Simulation summary

r2SCAN meta-GGA predicts that TiTaAl₂ in P4/mmm, no. 123 has a modulus of rigidity (G) of 81 GPa and a tensile modulus of 204 GPa. r2SCAN+rVV10 gives the (133) face of YCdAsSe in C2/m, no. 12 an E_surf of 0.7 J/m2. r2SCANh predicts that YbHf₆O₁₀N₂ in P1, no. 1 has a volume per atom of 12 A^3/atom. r2SCAN+rVV10 gives SrGe(BO₃)₂ in R3̄, no. 148 a formation energy per atom of -2.6 eV atom⁻¹.